Computed values

- TiSiC₂ (P6₃mc), +1.5% [112̄0] uniaxial strain: HSE03 theoretical bandgap 1.74 eV
- C14H10N4Te4 (P-1), at 1 GPa: rVV10 density of states within about 0.4 eV of the Fermi energy 0.127 states/eV per atom
- Ba₂Ca₂Hg₂AsPBi₂ (Cm): MACE-MPA-0+D3(BJ) (machine-learned potential) (remark: without LO-TO splitting) highest Γ-point phonon frequency 226 1/cm
- In₄SrBaO₈ (Pm), 8 GPa: GGA-PBEsol mean atomic volume 14.2 Å3/atom
- YSO (Cm), Cm order with 82% unlike pairs: BLYP mean atomic volume 19.5 Å3/atom
- Pt₃NiCaS₅O₃ (Cm): GGA-PBEsol (remark: not the ground state) net spin moment 0.00 μ_B/atom
- AlBiBr₆ (R3̄): DFT-LDA E_f -1.18 eV per atom
- Si (Ia3̄), +3% uniaxial deformation along [110], cell otherwise fixed: spline MEAM (force field) strain-induced change in total energy 11.26 meV/atom, applied uniaxial stress (σ > 0 for tension) 5.793 GPa